DFT results

Task: estimate the DD-RSH-CAM result for Rb2Li2SnO4 (C2/m).
Answer: calculated band gap 6.21 eV

Q: What does AFQMC give for monoclinic KRbSe₅ (Cm)?
A: The cohesive energy is 2.753 eV/atom.

Q: What does DFT (PBEsol) give for tetragonal BiCa₄Se₂I (I4/mmm) (constrained to the Ca₄BiTe₂I lattice) (remark: doubtful)?
A: The mean electronic relative permittivity is 7.161 and the long-wavelength refractive index (mean over directions) is 2.676.

Task: estimate the optPBE-vdW result for cubic NiCr₂ (Fd-3m) (constrained to the Cr₂Ir lattice).
Answer: net magnetic moment 0.00 μB/atom